Computed values

A neutral As atom on N's site in clean AlN(11-20) (1.07 nm² cell) was studied in RPBE//r2SCAN+rVV10 (remark: r2SCAN+rVV10 missed its lab check), where its segregation energy from the fifth atomic layer to the top atomic layer, negative if favourable equals -4.42 eV, its segregation energy from the fifth atomic layer to the second atomic layer (negative if favourable) equals -0.73 eV, its E(layer 3) − E(layer 5), negative if segregation is favourable equals -0.42 eV and its segregation energy from the fifth atomic layer to the fourth atomic layer (negative if favourable) equals -0.05 eV.